We ran HSE06-D3//r²SCAN+rVV10 on SiH3(NiPr2) adsorbed on α-cristobalite SiO2(101) with 4.9 Si-CH3 per nm² (coverage 0.61 per nm², intact) (remark: not checked against measurements) and found that its adsorption energy (negative if bound) is -0.50 eV.

We ran ωB97M-V//ωB97X-D3(BJ) on the reaction RuO2F⁺(g) → RuO2(g) + F⁺(g) (remark: not checked against measurements; the double hybrid and the other functionals disagree; a ground state's spin is unsure) and found that its dissociation energy at 0 K is 10.32 eV.

We ran r²SCAN on a substitutional Ga impurity at the In site complexed with a vacancy on the O sublattice in bixbyite diindium trioxide (space group No. 206) (+2 charge state, on the indium site with 6 oxygen neighbors between 2.13 and 2.23 Å) (remark: such values missed their lab check) and found that its O 1s initial-state CLS (binding-energy scale, perfect-crystal reference) of one atom at a distance of 1.8 Å from the defect centre is 1.21 eV, its O 1s initial-state CLS (binding-energy scale, perfect-crystal reference) of one atom at a distance of 1.9 Å from the defect centre is 0.98 eV, its O 1s initial-state CLS (binding-energy scale, perfect-crystal reference) of one atom at a distance of 2.0 Å from the defect centre is 1.06 eV, its O 1s initial-state CLS (binding-energy scale, perfect-crystal reference) of one atom at a distance of 2.7 Å from the defect centre is 0.68 eV, its O 1s initial-state CLS (binding-energy scale, perfect-crystal reference) of one atom at a distance of 3.1 Å from the defect centre is 0.72 eV and its O 1s initial-state CLS (binding-energy scale, perfect-crystal reference) of one atom at a distance of 3.3 Å from the defect centre is 1.13 eV.

When the gas-phase reaction GaH2Ph → GaH + C6H6 is calculated with ωB97M(2)//PBE0-D3(BJ) (remark: not checked against measurements), the enthalpy of reaction at 298 K is 64.6 kJ mol⁻¹.

We ran transition-state theory on optB88-vdW//r²SCAN+rVV10 on TiCl4 adsorbed on a full inhibitor layer of acetic acid (bound by AcOH → C2H3O2* + ½ H2; 5.6 per nm²), less one molecule per cell, on clean TiN (100) facet (in-plane cell area 1.78 nm²) (remark: not checked against measurements; with estimated vibrations) and found that its kB T² d ln k_des/dT for molecular desorption at 250 °C is 1.64 eV, its log10 k_des (k_des in s⁻¹) for desorption of the intact molecule at 150 °C is -1.4, its log10 k_des (k_des in s⁻¹) for desorption of the intact molecule at 250 °C is 2.4 and its log10 k_des (k_des in s⁻¹) for desorption of the intact molecule at 350 °C is 4.9.

When CH3C(CH2)CC(CH2)CH3(ads) → CH3C(CH)CC(CH2)CH3(ads) + H(ads) on the Ru(10-11) surface is calculated with harmonic transition-state theory on optB88-vdW//rev-vdW-DF2 (remark: the same calculation in rev-vdW-DF2 missed its lab check on barriers), the log10 of the forward rate constant in s⁻¹ at 200 °C is 11.3, the log10 of the forward rate constant in s⁻¹ at 300 °C is 11.7, the log10 of the forward rate constant in s⁻¹ at 400 °C is 11.9 and the log10 of the backward rate constant in site⁻¹ s⁻¹ at 300 °C and unit coverages is 8.0.

When [GaCl(H2O)5]²⁺(aq) (singlet with an octahedral ligand arrangement) is calculated with ωB97M-V/SMD//B3LYP-D4 with no outer waters, the Ga partial atomic charge (IAO) is 1.24 e, the q_IAO(Cl ligand) is -0.45 e, the IAO charge per coordinated H2O (avg.) is 0.24 e and the net atomic charge of the most positive H from IAO population analysis is 0.455 e.

We ran ωB97M-V/SMD//B3LYP-D4 with no outer waters on the aqueous [MoO2(H3SiO4)2(OH)]⁻ ion (trigonal bipyramidal, singlet, ligand bound by 2 O, protonated at O ×6; ligand, in any protonation state: silicate) and found that its Mo partial atomic charge (IAO) is 1.95 e, its average net charge per H3SiO4 ligand from IAO population analysis is -0.58 e, its net IAO charge on coordinated hydroxide is -0.45 e, its IAO atomic charge averaged over the oxo O atoms is -0.66 e and its net atomic charge of the most positive H from IAO population analysis is 0.429 e.

When the dissociative attachment of a free electron to OsO3F (gas phase, products OsO2F⁻ and O) is calculated with r²SCAN-D4//ωB97X-D3(BJ) (remark: not checked against measurements), the thermochemical threshold Eth(0 K) is 2.03 eV.

When a substitutional P impurity at the C site complexed with a N interstitial in 4H-carborundum (space group No. 186) (4H polytype, charge 0, on the C site with 4 Si at 1.88 to 1.90 Å, atom: N with 1 C at 1.44 Å and 3 Si at 1.65 to 2.06 Å, part of the defect) is calculated with HSE06 ΔSCF on r²SCAN geometries (remark: such values missed their lab check), the N 1s core-level binding energy shift relative to substitutional N on the C site in charge state +1 is -2.75 eV.

We ran PBEsol on a substitutional C atom in diamond-cubic germanium (space group No. 227) (uncharged) (remark: the host's gap nearly or wholly closes in this functional; sensitive to a small gap between the defect's levels) and found that its k_stretch(C–Ge) for the 4 nearest Ge atoms is 4.7 eV/Å².

When CH2CH* → CH2C* + H* on Si-terminated TiSi(210) (b < c < a) is calculated with rev-vdW-DF2 (remark: not checked against measurements), the ΔE of reaction with adsorbates at infinite separation is 0.30 eV.

We ran r²SCAN-D4/SMD//B3LYP-D4 on the breaking of the Si-N bond by HF2⁻(aq) in SiN_x modeled as the cluster Si(OH)3-N(SiH3)2 (3 additional explicit water molecules, 1 M etchant, associative mechanism) (remark: this method missed its lab check) and found that its G_rel of the product complex (25 °C, reference: infinitely separated reactants) is -41.1 kJ mol⁻¹.

We ran LDA on ZrO2, polar orthorhombic phase (Pca21) (biaxially strained (-2%) (111) film, monodomain state, direction 1 the long axis and direction 3 the polar axis, with P measured from fluorite) (remark: not checked against measurements) and found that its piezoelectric strain coefficient d33,f of a clamped thin film, normal to the film plane is -3.14 pm/V.

We ran rev-vdW-DF2 on acetylacetonate dissociation into CH3CCHC(CH3)O and O on the Al/Rh-terminated (110) surface of RhAl (acac: acetylacetonate) (remark: this method missed its lab check) and found that its energy barrier for the surface reaction from the adsorbed initial state is 0.39 eV.

When the initial uptake of MoOF4 after the inhibitor (dimethylamino)trimethylsilane (100 Pa; a full layer wherever it stays) on clean Mo(110) surface versus an a-SiO2 surface with 4.1 OH groups per nm² (precursor gas at 10 Pa) is calculated with transition-state theory on optB88-vdW//r²SCAN+rVV10 (no better than guessing on published processes) (remark: r2SCAN+rVV10 missed its lab check on sticking probabilities; first steps on ideal surfaces, not a film's selectivity; one patch of a glass that a learned potential made; the slab has a lower form; this approach missed its lab check on selectivity; uptake on Mo(110) may be too high), the log10 of the uptake selectivity for Mo(110) over SiO2 (ratio of rates) at 250 °C is 11.5.

We ran PBEsol on the band of the antisymmetric Si-N stretch of N bonded to two C and Si (one mode per cell) at the reacting site after the step N-H* + SiMe2(NMe2)2 → N-SiMe(NMe2)2* + CH4 on β-Si3N4(0001) with NH2 and NH coverages of 6.0 and 6.0 nm⁻² (1.5 nm² per periodic cell) (remark: not checked against measurements; the product may have lower forms) and found that its surface-normal component of the infrared intensity per cell is 0.1 km/mol.

We ran transition-state theory on r²SCAN-D4//PBE0-D3(BJ) on the gas-phase reaction Ge(dmamp)2 + H2O → Ge(OH)(dmamp) + Hdmamp (dmamp: 1-dimethylamino-2-methyl-2-propoxo) (remark: not checked against measurements; the barrier from the reactants' complex may be much higher) and found that its log10 k_eff (s⁻¹) per molecule at 100 Pa co-reactant pressure and 200 °C is -3.5, its log10 k_eff (s⁻¹) per molecule at 100 Pa co-reactant pressure and 300 °C is -2.5 and its log10 k_eff (s⁻¹) per molecule at 100 Pa co-reactant pressure and 400 °C is -1.9.

We ran scalar-relativistic r²SCAN on a two-atom system of uncharged Xe and Pb in free space (lowest potential curve found, separated-atom asymptote set to zero) (remark: not checked against measurements; lacks spin-orbit coupling, which matters here) and found that its interaction energy at a separation of 2 Å is 10.01 eV, its interaction energy at a separation of 2.2 Å is 4.897 eV, its interaction energy at a separation of 2.4 Å is 2.267 eV, its interaction energy at a separation of 2.6 Å is 0.937 eV, its interaction energy at a separation of 2.8 Å is 0.292 eV and its interaction energy at a separation of 3 Å is 0.002 eV.

When a Ga atom (bonded to 4 O; 3.52 Å from the defect) at an O vacancy holding one H (charge -1; as H on metal; the missing O was bonded to 3 In; nearest metals In at 1.6 Å, In at 2.1 Å, Ga at 3.1 Å, In at 3.5 Å and In at 3.6 Å) in a-InGaO (In:Ga = 1:1) is calculated with r²SCAN (remark: such values missed their lab check; a learned potential made the glass; it may ionize in a larger cell; metals trap two of the electrons, and in HSE06 such forms are almost never as stable as charge +1), the nuclear quadrupole coupling constant C_Q of ⁷¹Ga is 13.8 MHz and the quadrupolar asymmetry parameter ηQ is 0.86.

When gaseous Fe(C4H6)⁻ (quartet, anion of: (butadiene)iron) is calculated with ωB97X-D3(BJ) (remark: a ground state's spin is unsure), the E_ZPE is 2.279 eV.

We ran RPBE-D3//r²SCAN+rVV10 on Ti(OMe)4 adsorbed on Si(100)-(2×1), with one OH and one H on each dimer, and every OH on the same side of the row (associative (non-dissociative) adsorption at 0.85 nm⁻²) (remark: not checked against measurements; counts from the monomer, though the vapour can be largely dimers; at best metastable, as a reacted form is lower in r2SCAN+rVV10) and found that its adsorption energy (negative if bound) is -0.83 eV.

When a substitutional Pt impurity at the Ni site complexed with a vacancy on the Ni sublattice in MnP-type nickel monosilicide (space group No. 62) (minimum-energy geometry along the jump path) is calculated with RPBE (remark: a rival form or path lies close; not checked against measurements), the relaxation volume is 3.0 Å³.

When the gas-phase dissociation SnMe(NH2)3 → SnMe(NH2)2 + NH2 is calculated with r²SCAN-D4//ωB97X-D3(BJ) (remark: not checked against measurements), the bond strength (BDE, 0 K) is 2.86 eV.